Computed values

Q: What does DFT (r2SCAN) give for Br substituting for Po in Sr2MgPoO6 (C2/m) (1 in 4)?
A: The unit cell dimension a is 9.843 Å, the unit-cell parameter b is 5.675 Å, the unit cell dimension c is 5.733 Å, the average distance from the dopant site to its 6 nearest neighbors is 1.909 Å and the lattice volume change on a per-atom basis is -2.119 %.